First-principles data

TaW(100) (space group Cmmm), 9.6 Å film | PBE (remark: doubtful: it includes the strain energy of another functional's geometry) | surface formation energy 3.49 J/m²
ilmenite-type LiNbO3(0001) (space group R-3), 4.7 Å film | MACE-MPA-0+D3(BJ) (machine-learned potential) | surface formation energy 0.68 J/m²
ordered Sc0.6Ga0.4N(110) (space group I4/mmm), 4.4 Å film | LDA (remark: doubtful: it includes the strain energy of another functional's geometry) | surface formation energy 1.27 J/m²
C11b WSi2(001), 3.9 Å film | PET-OMAD-S (machine-learned potential) | surface formation energy 2.47 J/m²